First-principles data

| formula | symmetry | functional | result | observed |
|---|---|---|---|---|
| Bi₃AgO₆ | No. 14 | r2SCAN | density 8.81 g/cc; energy relative to competing phases 42 meV/atom; energy of cohesion 3.65 eV per atom | - |
| SiS₂F₁₂ | No. 148 | r2SCAN+rVV10 | density 2.59 g/cc; energy relative to competing phases 14 meV/atom; energy of cohesion 3.74 eV per atom | - |
| GaInTi₄HfC₃ | No. 160 | r2SCAN | density 6.98 g/cc; energy relative to competing phases 14 meV/atom; energy of cohesion 6.19 eV per atom; density of states at the Fermi energy 0.27 per eV per atom | - |
| niobium oxide phosphate | No. 9 | r2SCAN | density 3.76 g/cc; energy relative to competing phases 11 meV/atom; energy of cohesion 6.11 eV per atom | - |
| VTaLaNaO₆ | No. 7 | r2SCAN+U | density 6.75 g/cc; energy relative to competing phases 15 meV/atom | - |
| Co3InSnS2 | R-3m | r2SCAN | density 7.31 g/cc; energy relative to competing phases 34 meV/atom; energy of cohesion 4.01 eV per atom | - |
| iridium(VI) oxide | No. 182 | r2SCAN | density 9.54 g/cc; energy relative to competing phases 106 meV/atom; energy of cohesion 4.52 eV per atom; density of states at the Fermi energy 0.63 per eV per atom | - |
| kesterite Ag2ZnGeS4 | I-4 | r2SCAN | density 4.66 g/cc; energy relative to competing phases -19 meV/atom; energy of cohesion 3.33 eV per atom | Ag2ZnGeS4 (tetragonal): density = 4.6799 g/cm³ (calculated from X-ray cell) |
| Hg2GaCl5 | Cmme | r2SCAN+rVV10 | density 4.08 g/cc; energy of cohesion 2.36 eV per atom | - |
| ZnHgSb₂ | No. 14 | r2SCAN | density 7.81 g/cc; energy of cohesion 1.76 eV per atom; density of states at the Fermi energy 0.005 per eV per atom | - |
| mercury monoxide | No. 76 | r2SCAN+D4 | density 10.55 g/cc; energy relative to competing phases 63 meV/atom | HgO (Pnma): density = 11.14 g/cm³ (298 K) |
| AgRh₃RuP₁₂ | No. 148 | r2SCAN+rVV10 | density 5.69 g/cc; energy of cohesion 4.66 eV per atom; density of states at the Fermi energy 0.131 per eV per atom | - |